{"formula": "Ba4IrLiO12W2", "sg": "P4/mmm", "xc": "r2SCAN+U", "static dielectric constant": 24}
{"formula": "Mo8O26Zr", "sg": "P-1", "xc": "r²SCAN", "static dielectric constant": 37}
{"formula": "Ca2CrVO6", "sg": "P21/c", "xc": "r2SCAN+U, with HSE06's ε∞", "static dielectric constant": 41}
{"formula": "AlInO3", "sg": "P63/mmc", "xc": "r²SCAN", "static dielectric constant": 10}
{"formula": "SrMgZnN2", "sg": "P3m1", "xc": "r²SCAN", "static dielectric constant": 17}
{"formula": "Sr18NiTi8O36", "sg": "C2/m", "xc": "r²SCAN", "static dielectric constant": 44}
{"formula": "delafossite CuScO2", "sg": "R-3m", "xc": "r2SCAN+U", "static dielectric constant": 12}
{"formula": "GeO6Si2", "sg": "P32", "xc": "r²SCAN", "static dielectric constant": 5}
{"formula": "FeGa2N3", "sg": "Cmc21", "xc": "r2SCAN, with HSE06's ε∞", "static dielectric constant": 11}
{"formula": "O7Ti3Zn", "sg": "Cc", "xc": "HSE06", "static dielectric constant": 70}
{"formula": "AlLaN2", "sg": "I-42d", "xc": "r²SCAN", "static dielectric constant": 26}
{"formula": "LiMgN4WY", "sg": "P21/c", "xc": "r²SCAN", "static dielectric constant": 12}